compound; system; theory; remark; gas-phase ΔEel part of the activation Gibbs energy at 25 °C [kJ/mol]; implicit solvation contribution to the free energy barrier at 25 °C [kJ/mol]; zero-point energy contribution to the Gibbs free energy of activation at 25 °C [kJ/mol]; thermal correction to ΔH‡ at 25 °C (ZPE not included) [kJ/mol]; entropic barrier −TΔS‡ at 25 °C [kJ/mol]
solution-phase oxidation by HO₂⁻ of the Si–Si linkage in Si(OH)₃–SiH₃ (a cluster mimicking silicon, with water as solvent); no additional explicit water molecules, 1 M etchant, stepwise oxidation; ωB97M-V/SMD//B3LYP-D4; "this method missed its lab check; with so few waters the separated reactants lie too high, so the etchant seems too reactive"; 20.1; 4.5; 1.6; -2.9; 7.5
HF-aided breaking of the Si-Br bond of SiH₃-Br by H2O under aqueous conditions; 1 M etchant, 3 more waters treated explicitly, associative channel; ωB97M-V/SMD//B3LYP-D4; "this method missed its lab check; rough, as its top isn't a saddle"; -81.9; 127.5; -8.7; -1.3; 5.3
the aqueous cleavage of the Si-Si bond of SiH2(OH)-Si(OH)3 (a cluster model of silicon) by HF2⁻; 3 further explicit waters, etchant at 1 mol/L, associative path; ωB97M-V/SMD//B3LYP-D4; "this method missed its lab check; B3LYP-D4 and ωB97M-V disagree, so the saddle may be misplaced"; -74.0; 65.8; 23.2; -3.4; 61.3
the aqueous oxidation of the Si-H bond of Si(GeH3)(SiH3)(OH)-H (a cluster model of SiGe) by H2O2; 3 further explicit waters, etchant at 1 mol/L, multistep oxidation; ωB97M-V/SMD//B3LYP-D4; this method missed its lab check; 18.8; 49.0; 1.0; -4.3; 62.2
aqueous-phase oxidation of Ge(SiH₃)(OH)₂-SiH₃ (a cluster representing SiGe) at the Ge-Si bond by the HO₂⁻ ion; 4 extra explicit H2O, [etchant] = 1 M, multistep oxidation pathway; ωB97M-V/SMD//B3LYP-D4; "this method missed its lab check; ωB97M-V's barriers for Ge and SiGe are far above those from measured etch rates"; -117.1; 80.7; 3.8; 2.6; 47.4
the aqueous cleavage of the Si-H bond of SiH3-H by OH⁻; 3 further explicit waters, etchant at 1 mol/L, associative path; ωB97M-V/SMD//B3LYP-D4; this method missed its lab check; -27.7; 41.4; 8.2; -4.0; 47.8
aqueous Si(OSiH₃)(OH)F-OSiH₃ + HF reaction (Si–O cleavage, SiO₂ cluster model); 1 M etchant, 3 more waters treated explicitly, associative channel; ωB97M-V/SMD//B3LYP-D4; this method missed its lab check; -8.3; -10.3; 7.1; -2.7; 58.9
Zn-O bond cleavage in Zn(OH)(H₂O)₂-OZn(OH)(H₂O)₂ (a cluster model for In, Ga, Zn or Sn oxides such as IGZO or ITO) by aqueous HF; 3 additional explicit water molecules, 1 M etchant, pathway in which the metal first binds the incoming group; ωB97M-V/SMD//B3LYP-D4; "this method missed its lab check; the metal has fewer neighbors than in many solids, so may react far more easily than its film; the metal may hold too few waters; ωB97M-V's barriers on metals are below measured ones; forms with a further bridge, which can be much lower, were left out"; 40.6; -6.8; -3.9; -0.6; 1.6
Si–N bond cleavage by HF together with H₃O⁺ in the silicon nitride cluster model Si(OH)₃-N(SiH₃)₂ in aqueous solution; explicit solvation by 3 extra waters, 1 molar etchant in preassociated form, associative channel; ωB97M-V/SMD//B3LYP-D4; "this method missed its lab check; ωB97M-V's Si-N barriers are far below those from measured etch rates"; -105.1; 91.1; 10.5; -0.1; 56.8
aqueous cleavage of the Ga-O bond of Ga(OH)2(H2O)-OSn(OH)3 (a cluster model of an oxide of In, Ga, Zn or Sn, such as IGZO or ITO) by F⁻; 3 additional explicit water molecules, 1 M etchant, pathway in which the metal first binds the incoming group; ωB97M-V/SMD//B3LYP-D4; "this method missed its lab check; the metal has fewer neighbors than in many solids, so may react far more easily than its film; the metal may hold too few waters; ωB97M-V's barriers on metals are below measured ones; forms with a further bridge, which can be much lower, were left out"; 53.6; -18.7; -8.7; 1.3; -4.9
the aqueous cleavage of the Si-N bond of Si(NH2)3-NH2 (a cluster model of silicon nitride) by water (helped by NH3); 3 further explicit waters, etchant at 1 mol/L, associative path; ωB97M-V/SMD//B3LYP-D4; "this method missed its lab check; ωB97M-V's Si-N barriers are far below those from measured etch rates"; -31.6; 23.0; 19.4; -7.1; 67.1
F⁻-induced Si–N bond scission in Si(OH)₃-NH₂ (a cluster representing silicon nitride) in water; 1 M etchant, 2 more waters treated explicitly, associative channel; ωB97M-V/SMD//B3LYP-D4; "this method missed its lab check; ωB97M-V's Si-N barriers are far below those from measured etch rates"; -116.5; 83.2; 14.4; -3.6; 56.4
F⁻ pathway for Si–O cleavage of the SiO_xN_y model cluster Si(OSiH₃)₂(NH₂)-OSiH₃ in water; 1 M etchant, 3 more waters treated explicitly, associative channel; ωB97M-V/SMD//B3LYP-D4; this method missed its lab check; -85.3; 78.7; 13.1; -5.5; 70.8
the aqueous cleavage of the Si-O bond of Si(OSiH3)(CH3)2-OSiH3 (a cluster model of a low-k organosilicate) by water (helped by H3PO4); 3 further explicit waters, etchant at 1 mol/L, direct path with no adduct; ωB97M-V/SMD//B3LYP-D4; this method missed its lab check; 57.7; -13.9; 1.2; -0.5; 58.3
the aqueous cleavage of the Si-C bond of Si(OSiH3)3-CH3 (a cluster model of a low-k organosilicate) by OH⁻ with N(CH3)4⁺; 3 further explicit waters, etchant at 1 mol/L, its parts already together, associative path; ωB97M-V/SMD//B3LYP-D4; this method missed its lab check; 8.5; 50.0; 6.3; -1.7; 63.6
the aqueous cleavage of the Ge-S bond of Ge(OH)3-SGeH3 (a cluster model of sulfur-passivated germanium) by HF with H3O⁺; 3 further explicit waters, etchant at 1 mol/L, its parts already together, associative path; ωB97M-V/SMD//B3LYP-D4; this method missed its lab check; -44.9; 43.7; 9.8; -2.9; 63.6
NH₃-mediated Sn–O bond scission in aqueous Sn(CH₃)(OH)₂-OSn(OH)₂CH₃ (a molecular model of a tin-oxo photoresist); 3 additional explicit water molecules, 1 M etchant, pathway in which the metal first binds the incoming group; ωB97M-V/SMD//B3LYP-D4; "this method missed its lab check; the metal has fewer neighbors than in many solids, so may react far more easily than its film; the metal may hold too few waters; ωB97M-V's barriers on metals are below measured ones; forms with a further bridge, which can be much lower, were left out"; 75.8; -35.6; -15.0; -0.5; 0.1
the aqueous cleavage of the Si-F bond of Si(SiH3)3-F (a cluster model of silicon after a halogen's etch) by water (helped by NH4⁺); 3 further explicit waters, etchant at 1 mol/L, direct path with no adduct; ωB97M-V/SMD//B3LYP-D4; this method missed its lab check; 35.2; -17.0; 4.5; -3.5; 60.9
aqueous cleavage of the Si-Si bond of SiH-Si across the dimer of a nine-atom cage cut from Si(100) and capped with H (a cluster model of silicon) by HF; reactants plus 3 explicit H2O, etchant conc. 1 M, direct non-adduct route; ωB97M-V/SMD//B3LYP-D4; "this method missed its lab check; rough, as its top isn't a saddle"; 100.9; -55.3; 0.6; 2.3; 46.1
Ge-Ge bond cleavage by HF in the germanium cluster model Ge(GeH₃)F₂-GeH₃ in water; reactants plus 3 explicit H2O, etchant conc. 1 M, direct non-adduct route; ωB97M-V/SMD//B3LYP-D4; "this method missed its lab check; ωB97M-V's barriers for Ge and SiGe are far above those from measured etch rates"; 133.2; -30.9; -6.2; 0.8; 48.6
aqueous SiH(OH)₂-GeH₃ + HF reaction (Si–Ge cleavage, SiGe cluster model); 1 M etchant, 3 more waters treated explicitly, associative channel; ωB97M-V/SMD//B3LYP-D4; "this method missed its lab check; ωB97M-V's barriers for Ge and SiGe are far above those from measured etch rates"; 55.2; -54.9; 4.5; -0.5; 49.2
aqueous cleavage of the Ge-Si bond of Ge(OSiH3)2(SiH3)-SiH3 (a cluster model of SiGe under its native oxide) by water; direct mechanism in pure water, no adduct, 3 extra explicit H2O; ωB97M-V/SMD//B3LYP-D4; "this method missed its lab check; ωB97M-V's barriers for Ge and SiGe are far above those from measured etch rates"; 139.1; -35.2; 4.0; -3.3; 53.2
aqueous-phase hydrolysis of the Ge-Si linkage by water in the Ge(SiH₃)₂F-SiH₃ cluster representing SiGe; in neat water with 3 additional explicit waters, associative route; ωB97M-V/SMD//B3LYP-D4; "this method missed its lab check; ωB97M-V's barriers for Ge and SiGe are far above those from measured etch rates"; 156.7; -21.0; -14.3; -0.9; 45.8
Ge-Ge bond-breaking attack of HF₂⁻(aq) on the GeH₂F-GeH₃ cluster model of germanium; 1 M etchant, 3 more waters treated explicitly, associative channel; ωB97M-V/SMD//B3LYP-D4; "this method missed its lab check; ωB97M-V's barriers for Ge and SiGe are far above those from measured etch rates"; 20.6; 58.3; 0.1; 1.0; 50.2